First-principles data

[r2SCAN] low-density non-crystalline InGaZnO₄ (mass density 4.75 g/cm³), O atom (bonded to 1 In and 2 Ga; 3.52 Å from the defect) at interstitial H (charge -1; as H on metal; nearest metals Ga at 1.5 Å and In at 3.3 Å) (remark: not checked against measurements; a learned potential made the glass; usually not the lowest form at this charge; without the cell's charged background, about 0.2 eV higher per unit of positive charge; with the core hole its sign may differ): initial-state O 1s binding-energy shift (relative to its element's mean in the defect-free film) = 0.25 eV, initial-state O 1s binding-energy shift (relative to the same atom without the defect) = 0.07 eV